Simulation summary

[ωB97M-V/SMD//B3LYP-D4] aqueous-phase peracetic acid oxidation of the Si-Ge bond in a SiH(GeH3)F-GeH3 cluster representing SiGe, 3 more waters included explicitly, 1 mol dm⁻³ etchant, oxidation proceeds stepwise (remark: this method missed its lab check): G_rel of the reactant complex (RC) at 25 °C, with the infinitely separated reactants set to zero = 23.2 kJ/mol, ΔG(INT) vs. separated reactants (adduct, 25 °C) = 39.7 kJ/mol, Gibbs energy of the second transition state relative to the separated reactants (Ge-O forms, Si-Ge breaks, O-O breaks and 2 H transfers, 25 °C) = 77.0 kJ/mol, relative Gibbs energy of the post-reaction complex (25 °C, separated reactants as zero) = -441.5 kJ/mol
[r2SCAN-D4/SMD//B3LYP-D4] wet-etch step in which H3PO4 in water breaks the Y-O bond of the Y2O3 cluster model Y(OH)F(H2O)-OY(OH)2(H2O), with 3 extra explicit water molecules and 1 M etchant, route where the new group first attaches to the metal (remark: this method missed its lab check; includes the metal's uptake of water; the metal may hold too few waters; forms with a further bridge, which can be much lower, were left out): G_rel of the reactant complex (RC) at 25 °C, with the infinitely separated reactants set to zero = -124.3 kJ/mol, Gibbs energy of activation Δ‡G for TS1 measured from the isolated reactants (formation of the Y-O bond, 25 °C) = -114.9 kJ/mol, ΔG for forming the first intermediate, with the bond unbroken and a new non-water ligand on the metal, from the separate reactants at 25 °C = -153.6 kJ/mol, Gibbs free energy of TS2 (Y–O bond formation) relative to the separated reactants at 25 °C = -149.3 kJ/mol, ΔG(separated reactants → Int2) at 25 °C, with the bond still intact and a new ligand other than water on the metal = -168.5 kJ/mol, third-intermediate free energy relative to infinitely separated reactants (non-water ligand added to the metal, bond still intact, T = 25 °C) = -148.5 kJ/mol
[DLPNO-CCSD(T)/CBS//B3LYP-D4 plus ωB97M-V/SMD solvation] the aqueous cleavage of the Si-C bond of Si(OH)3-CH2SiH3 (a cluster model of SiC or SiCO) by water, 3 further explicit waters, in pure water, associative path (remark: this method missed its lab check): G_rel of the reactant complex (RC) at 25 °C, with the infinitely separated reactants set to zero = 12.8 kJ/mol, ΔG(INT) vs. separated reactants (adduct, 25 °C) = 118.7 kJ/mol, free energy of the second transition state (Si–C bond breaking, 2 hydrogen transfers) with respect to the isolated reactants at 25 °C = 194.1 kJ/mol, relative Gibbs energy of the post-reaction complex (25 °C, separated reactants as zero) = -66.8 kJ/mol
[LC-ωPBE-D3(BJ)/SMD//B3LYP-D4] the aqueous cleavage of the Zn-O bond of Zn(OH)(H2O)2-OIn(OH)2(H2O) (a cluster model of an oxide of In, Ga, Zn or Sn, such as IGZO or ITO) by HCl, 3 further explicit waters, etchant at 1 mol/L, its parts already together, a path on which the metal first binds the new group (remark: this method missed its lab check; includes the metal's uptake of water; the metal may hold too few waters; forms with a further bridge, which can be much lower, were left out): G_rel of the reactant complex (RC) at 25 °C, with the infinitely separated reactants set to zero = -56.2 kJ/mol, Gibbs energy of activation Δ‡G for TS1 measured from the isolated reactants (formation of the Zn-Cl bond, 25 °C) = -46.1 kJ/mol, ΔG of the intermediate vs. separated reactants (bond intact, new ligand other than H2O on the metal, 25 °C) = -80.0 kJ/mol, Gibbs free energy change ΔG on going from the separated reactants to the second TS (Zn–O scission) at 25 °C = -49.9 kJ/mol, relative Gibbs energy of the post-reaction complex (25 °C, separated reactants as zero) = -72.9 kJ/mol
[ωB97M-V/C-PCM//B3LYP-D4] aqueous cleavage of the Ge-O bond of GeH2(GeH3)-OH (a cluster model of germanium) by H2O2 (keeping its O-O bond), extra explicit waters: 3, etchant: 1 M, mechanism: associative (remark: this method missed its lab check): G_rel of the reactant complex (RC) at 25 °C, with the infinitely separated reactants set to zero = 21.1 kJ/mol, ΔG(INT) vs. separated reactants (adduct, 25 °C) = 104.2 kJ/mol, relative Gibbs energy of the post-reaction complex (25 °C, separated reactants as zero) = 24.3 kJ/mol
[LC-ωPBE-D3(BJ)/SMD//B3LYP-D4] aqueous cleavage of the B-N bond of B(OH)2-NHB(NH2)2 (a cluster model of boron nitride) by HF2⁻, extra explicit waters: 3, etchant: 1 M, mechanism: associative (remark: this method missed its lab check): G_rel of the reactant complex (RC) at 25 °C, with the infinitely separated reactants set to zero = 29.7 kJ/mol, Gibbs energy of activation Δ‡G for TS1 measured from the isolated reactants (formation of the B-F bond, 25 °C) = 63.5 kJ/mol, Gibbs free energy at 25 °C of adduct intermediate Int1 referenced to the infinitely separated reactants = 34.9 kJ/mol, ΔG‡ of TS2 (2 H transfers) measured from the separated reactants at 25 °C = 57.0 kJ/mol, Gibbs free energy of the second intermediate (adduct) relative to the separated reactants at 25 °C = 9.7 kJ/mol, G(TS3, B-N breaking) − ΣG(isolated reactants) at 25 °C = 36.2 kJ/mol
[r2SCAN-D4/SMD//B3LYP-D4] the aqueous oxidation of the Si-H bond of Si(OSiH3)3-H (a cluster model of silicon's native oxide) by H2O2 with H3O⁺, 3 further explicit waters, etchant at 1 mol/L, its parts already together, multistep oxidation (remark: this method missed its lab check): G_rel of the reactant complex (RC) at 25 °C, with the infinitely separated reactants set to zero = 26.8 kJ/mol, Gibbs energy change at 25 °C on going from the separated reactants to transition state 1 (Si-O formation accompanied by 2 H transfers) = 72.3 kJ/mol, ΔG(INT) vs. separated reactants (adduct, 25 °C) = 74.8 kJ/mol, Gibbs energy of the second transition state relative to the separated reactants (H-O forms, Si-H breaks, O-O breaks and 2 H transfers, 25 °C) = 79.7 kJ/mol, relative Gibbs energy of the post-reaction complex (25 °C, separated reactants as zero) = -441.1 kJ/mol
[ωB97M-V/SMD//B3LYP-D4] aqueous-phase rupture of the Si–O linkage in Si(OH)3-OSi(OH)3, a cluster mimicking SiO2, by HF2⁻ in the presence of NH4⁺, reactants plus 3 explicit H2O, preformed etchant complex conc. 1 M, associative mechanism (remark: this method missed its lab check): G_rel of the reactant complex (RC) at 25 °C, with the infinitely separated reactants set to zero = -1.3 kJ/mol, Gibbs energy of activation Δ‡G for TS1 measured from the isolated reactants (formation of the Si-F bond, 25 °C) = 35.0 kJ/mol, Gibbs free energy at 25 °C of adduct intermediate Int1 referenced to the infinitely separated reactants = 23.3 kJ/mol, Gibbs free energy of the second intermediate (adduct) relative to the separated reactants at 25 °C = 34.7 kJ/mol, G(TS3, Si-O breaking) − ΣG(isolated reactants) at 25 °C = 35.3 kJ/mol, relative Gibbs energy of the post-reaction complex (25 °C, separated reactants as zero) = 5.3 kJ/mol
[r2SCAN-D4/SMD//B3LYP-D4] aqueous cleavage of the Hf-O bond of Hf(OH)3-OAl(OH)2(H2O) (a cluster model of doped or mixed HfO2) by F⁻, with 3 extra explicit water molecules and 1 M etchant, route where the new group first attaches to the metal (remark: this method missed its lab check; includes the metal's uptake of water; the metal may hold too few waters; forms with a further bridge, which can be much lower, were left out): G_rel of the reactant complex (RC) at 25 °C, with the infinitely separated reactants set to zero = -72.0 kJ/mol, Gibbs energy of activation Δ‡G for TS1 measured from the isolated reactants (formation of the Hf-F bond, 25 °C) = -34.1 kJ/mol, ΔG of the intermediate vs. separated reactants (bond intact, new ligand other than H2O on the metal, 25 °C) = -98.3 kJ/mol, Gibbs free energy change ΔG on going from the separated reactants to the second TS (Hf–O scission) at 25 °C = -49.1 kJ/mol, relative Gibbs energy of the post-reaction complex (25 °C, separated reactants as zero) = -89.5 kJ/mol
[ωB97M-V/SMD//B3LYP-D4] Hf-O bond breaking by acid hydrolysis (H3O⁺, aqueous) in the Hf(OH)3-OHf(OH)3 cluster model of HfO2, explicit solvation by 3 extra waters, 1 molar etchant, hydrolytic mechanism (remark: this method missed its lab check; includes the metal's uptake of water; the metal may hold too few waters; forms with a further bridge, which can be much lower, were left out): G_rel of the reactant complex (RC) at 25 °C, with the infinitely separated reactants set to zero = -139.5 kJ/mol, ΔG(separated reactants → TS) at 25 °C for Hf–O rupture = -69.9 kJ/mol, relative Gibbs energy of the post-reaction complex (25 °C, separated reactants as zero) = -89.8 kJ/mol
[PBE0-D3(BJ)/SMD//B3LYP-D4] H3PO4-assisted reaction of H2O with SiH(SiH3)2-H (Si cluster model) that breaks the Si–H bond in aqueous solution, 3 additional explicit water molecules, 1 M etchant, direct pathway without adduct formation (remark: this method missed its lab check): G_rel of the reactant complex (RC) at 25 °C, with the infinitely separated reactants set to zero = 25.8 kJ/mol, ΔG(separated reactants → TS) at 25 °C for Si–H rupture accompanied by Si–O formation and 4 H transfers = 122.1 kJ/mol, relative Gibbs energy of the post-reaction complex (25 °C, separated reactants as zero) = -8.2 kJ/mol
[ωB97M-V/C-PCM//B3LYP-D4] the aqueous cleavage of the Si-Si bond of Si(OH)-Si at a corner of a ten-atom cage cut from silicon and capped with H, as on a (111) face (a cluster model of silicon) by F⁻, 3 further explicit waters, etchant at 1 mol/L, associative path (remark: this method missed its lab check): G_rel of the reactant complex (RC) at 25 °C, with the infinitely separated reactants set to zero = 18.8 kJ/mol, Gibbs energy of activation Δ‡G for TS1 measured from the isolated reactants (formation of the Si-F bond, 25 °C) = 39.1 kJ/mol, Gibbs free energy at 25 °C of adduct intermediate Int1 referenced to the infinitely separated reactants = 26.5 kJ/mol, Gibbs free energy of the second intermediate (bond cleaved, new group on the central atom) relative to the separated reactants at 25 °C = 40.5 kJ/mol, Gibbs energy ΔG of transition state 3 (hydrogen transfer step) with respect to infinitely separated reactants at 25 °C = 57.5 kJ/mol, relative Gibbs energy of the post-reaction complex (25 °C, separated reactants as zero) = -45.8 kJ/mol